heavily doped GaAs (F-43m) with 3.12% substitution of Ga by Al ([Al] = 6.9×10²⁰ cm⁻³), periodic array of neutral dopants, at the undoped r2SCAN lattice, no spin-orbit coupling | HSE06 on r2SCAN geometries (remark: not checked against measurements) | number of free carriers per dopant atom in the host bands: 0.00 | calculated host bandgap before doping: 1.304 eV | calculated eigenvalue gap between occupied and empty bands of the doped system on the k-mesh used: 1.345 eV
3C-SiC (F-43m) with Ti on 1.56% of the Si sites (7.6×10²⁰ cm⁻³), periodic array of neutral dopants, at the undoped r2SCAN lattice, no spin-orbit coupling | HSE06 on r2SCAN geometries (remark: not checked against measurements) | number of free carriers per dopant atom in the host bands: 0.00 | calculated host bandgap before doping: 2.223 eV | calculated eigenvalue gap between occupied and empty bands of the doped system on the k-mesh used: 2.270 eV
2H-WSe₂:Mo (P63/mmc, [Mo] = 6.7×10²⁰ cm⁻³, 4.17% of W sites), bulk layered crystal, periodic array of neutral dopants, at the undoped r2SCAN+rVV10 lattice, no spin-orbit coupling | LAK on r2SCAN+rVV10 geometries (remark: not checked against measurements) | number of free carriers per dopant atom in the host bands: 0.00
GaAs (F-43m) with Tl on 3.12% of the Ga sites (6.9×10²⁰ cm⁻³), periodic array of neutral dopants, at the undoped r2SCAN lattice, no spin-orbit coupling | TASK on r2SCAN geometries (remark: not checked against measurements) | number of free carriers per dopant atom in the host bands: 0.00
InP (F-43m) with N on 1.56% of the P sites (3.1×10²⁰ cm⁻³), periodic array of neutral dopants, at the undoped r2SCAN+rVV10 lattice, no spin-orbit coupling | TASK on r2SCAN geometries (remark: not checked against measurements) | number of free carriers per dopant atom in the host bands: 0.00
MgZnO₂ (Pmc2₁) with 12.5% Sn substitution for Zn (2.6×10²¹ cm⁻³), ordered alloy, periodic array of neutral dopants, at the undoped r2SCAN lattice, no spin-orbit coupling | DFT (r2SCAN) (remark: not checked against measurements; the host is distorted throughout the cell; one dopant per cell can't show mixed charge states) | number of free carriers per dopant atom in the host bands: 0.00
c-BN:Cd (F-43m) with Cd_B on 3.12% of B sites, 2.7×10²¹ cm⁻³, periodic array of neutral dopants, at the undoped r2SCAN lattice, no spin-orbit coupling | DFT (r2SCAN) (remark: not checked against measurements; one dopant per cell can't show mixed charge states) | number of free carriers per dopant atom in the host bands: 0.00
heavily titanium-doped 3C-SiC (F-43m, doping concentration 3.0×10²¹ cm⁻³, 6.25% Si-site substitution), periodic array of neutral dopants, at the undoped r2SCAN lattice, no spin-orbit coupling | LAK on r2SCAN geometries (remark: not checked against measurements) | number of free carriers per dopant atom in the host bands: 0.00